Computed values

Formula, Symmetry, Method, Shear modulus [GPa], Tensile modulus [GPa]
YFeOs, P4122, r²SCAN, 62, 164